dissociation of adsorbed Al(CH3)BrCl into Al(CH3)Br* and Cl* on Al-terminated Al3Ta(110) | r2SCAN+rVV10//rev-vdW-DF2 (remark: the same calculation in rev-vdW-DF2 missed its lab check; no saddle was found on the path; the top lies below the separated reactants or products) | proposed-path barrier height above the adsorbed initial state: 0.41 eV | highest energy on the proposed pathway, relative to the vapor-phase reactant: -1.77 eV